Computed values

Formula; Symmetry; System; Method; Remark; Result
CaRu2GeAs; I4mm; -; DFT-r2SCAN; -; density of electronic states g(E) within roughly 0.2 eV on either side of the Fermi level 0.512 states/eV per atom
ordered Hf0.5Zr0.5O2; I-4m2; under an applied pressure of 5 GPa; DFT-r2SCAN; -; "lowest zone-centre optic mode frequency (negative when imaginary) 130.2 cm^-1; Tr(κL)/3 at 300 K 13.34 W/m-K; lattice thermal conductivity perpendicular to the c axis at 300 K 16.75 W/m-K; κL,c(300 K) 6.505 W/m-K; isotropic average of the lattice thermal conductivity tensor at 300 K in the absence of isotopic disorder 13.41 W/m-K"
SrNiSn2Ge; I4mm; -; HISS; -; average volume per atom 22 Å³ per atom
NaAgZnSiTe4; I-4; -; DFT (LDA); doubtful; direction-averaged hole mass mh (harmonic mean) 0.266 m_0
Ge3O4; P21/c; -0.75% uniaxial strain along [001]; GLLB-SC; -; theoretical lowest direct band-gap energy E_dir 4.104 eV
Zr5In3; Cmmm; on the lattice of Ti5In3; AM05; -; density of electronic states g(E) within roughly 0.2 eV on either side of the Fermi level 0.747 states/eV per atom
LaCu2Sn3; P6/mmm; on the lattice of LaCu2Ga3; DFT-r2SCAN; without LO-TO splitting; maximum zone-center phonon frequency (no LO-TO splitting) 351 cm^-1
CdSiF6; R-3; -; DFT-r2SCAN; -; "a-axis length 4.999 Å; c-axis length 13.63 Å; ρ_calc 4.298 g/cm³; mean distance to the closest neighbouring atom 1.761 Å"
CsMg4PAs2; P4/mmm; under biaxial strain of -1% in the (100) plane; DFT-r2SCAN; -; "c-axis length 10.62 Å; ρ_calc 3.292 g/cm³; mean distance to the closest neighbouring atom 2.768 Å; shortest P–neighbor distance in the first coordination shell 2.731 Å; longest P bond length in the first coordination shell 2.746 Å; out-of-plane strain normal to (100) 0.308 %"
ordered VW0.5Mo0.5; Fm-3m; -; RPA@r2SCAN; -; formation energy -0.1 eV per atom
ZrIn2Ga; I4/mmm; -; PET-OMAD-S (machine-learned potential); -; lowest zone-centre optic mode frequency (negative when imaginary) 86.47 cm^-1
pyrite-type SnO2; Pa-3; +1.5% shear strain between [110] and [001]; DFT (LDA); -; "strain energy Es 0.914 meV/atom; tangential stress 1.757 GPa"